DFT results

1. BaCuAs (space group P2$_{1}$3): DFT (PBEsol) volume 24.2 Å^3/atom